At the B1WC level, BaSr2CdTe4 (P2/m) shows a computed energy band gap of 1.5 eV.
At the RS-DDH level, C12H11Cl3CoN6 (P-1) (pressurized to 0.5 GPa) shows a computed energy band gap of 4.9 eV.
At the OFR2 level, AlSe2 (P1) shows a computed energy band gap of 1.2 eV.
At the evGW0@r2SCAN level, C15H26O3S (P1) (at 1.5 GPa) shows a computed energy band gap of 7.4 eV.
According to rev-vdW-DF2, SbGaS2Se (Cmc21) has a computed energy band gap of 1.3 eV.
At the DFT-HSE06 level, BaSrIn4O8 (Pm) (at 8 GPa) shows a computed energy band gap of 3.8 eV.
At the mBJ level, Li8SnPbO8 (Amm2) shows a computed energy band gap of 3.5 eV.
At the DFT-r2SCAN level, CuAlF4 (P-43m) (pressurized to 2 GPa) shows a computed energy band gap of 0.9 eV.